η-diiron carbide / DFT-r2SCAN / elastic tensor component C44 86.3 GPa / elastic tensor component C55 113 GPa / elastic tensor component C66 139 GPa
triclinic C15H13KN2OS2 in P-1 / r2SCAN+rVV10 / elastic tensor component C44 8.7 GPa / elastic tensor component C55 1.9 GPa / elastic tensor component C66 2.5 GPa / elastic tensor component C14 0.7 GPa / elastic tensor component C15 0.2 GPa / elastic tensor component C16 -2.3 GPa